{"compound": "LaPd₂Sb₂", "space_group": "#129", "system": "biaxial ε∥ = -1%, (100) plane", "experiment": "unstrained LaPd2Sb2 (CaBe2Ge2 type, P4/nmm): band gap = 0 eV (a metal, no gap)", "method": "r²SCAN", "calculated energy band gap [eV]": 0.00}